Computed values

DFT (PBEsol) gives PtGaAl (space group R-3m, #166) (at the lattice parameters of AuGaAl) a mean distance to the nearest neighbour of 2.591 Å and a mean distance from the Pt site to its 8 nearest neighbours of 2.615 Å.
DFT (PBE) predicts that HfZrCrN3 (space group P3m1) (on the lattice of HfZrTiN3) has a mean distance to the nearest neighbour of 2.206 Å and a mean distance from the Cr site to its 6 nearest neighbours of 2.157 Å.
DFT (PBE) predicts that a sheet of CrMoO6 (remark: doubtful) has a mean distance to the nearest neighbour of 1.708 Å, a height between the outermost atoms of 5.485 Å, a lattice constant a of 3.646 Å, a lattice constant b of 5.061 Å and a mean distance from the Cr site to its 5 nearest neighbours of 1.802 Å.
PBE+D3(BJ) predicts that ordered W<sub>0.25</sub>Mo<sub>0.75</sub>S<sub>2</sub> (space group Imm2, #44) ((010)-plane biaxial strain: -2.25%, cell clamped out of plane) has a mean distance to the nearest neighbour of 2.385 Å, a shortest distance from W to its first shell of neighbours of 2.386 Å and a longest distance from W to its first shell of neighbours of 2.390 Å.
DFT (PBE) predicts that B<sub>3</sub>As<sub>2</sub>Sb (space group Imm2, #44) (at the lattice parameters of B<sub>3</sub>P<sub>2</sub>Sb) has a mean distance to the nearest neighbour of 2.032 Å and a mean distance from the As site to its 4 nearest neighbours of 2.020 Å.
DFT (PBEsol) predicts that Rb<sub>2</sub>GeSe<sub>3</sub> (space group C2/m, #12) (-2.4% strain along the [001] axis, no transverse cell relaxation) has a mean distance to the nearest neighbour of 2.679 Å, a shortest distance from Se to its first shell of neighbours of 2.306 Å and a longest distance from Se to its first shell of neighbours of 2.439 Å.
DFT (PBEsol) gives NiMn (space group P4/mmm, #123) (at the lattice parameters of PtMn) a mean distance to the nearest neighbour of 2.679 Å and a mean distance from the Ni site to its 12 nearest neighbours of 2.700 Å.
DFT (PBE) gives ordered Ge<sub>0.5</sub>Si<sub>0.5</sub>O<sub>2</sub> (space group P2<sub>1</sub>, #4) ((001)-plane biaxial strain: +1.5%, cell clamped out of plane) a mean distance to the nearest neighbour of 1.672 Å, a shortest distance from Ge to its first shell of neighbours of 1.753 Å and a longest distance from Ge to its first shell of neighbours of 1.769 Å.